compound & space group & system & measured & functional & result \\
\hline
Ni12P5 & P-1 & neutral P vacancy (10-fold site), 34-atom cell & - & DFT-PBEsol & mean radial shift ⟨Δr⟩ of the defect's first neighbours (negative if inward) -0.022 angstrom; greatest distance moved by any host atom 0.432 angstrom \\
Ag2ZnSiS4 & Pc & Se substituting for S (site 2 of 4), 1 in 16 & undoped Ag2ZnSiS4 (Pc): optical gap 3.28 eV & OFR2 & theoretical width of the largest electronic gap close to E$_F$ 1.748 eV; theoretical E$_{LUMO}$ − E$_{HOMO}$ 1.748 eV \\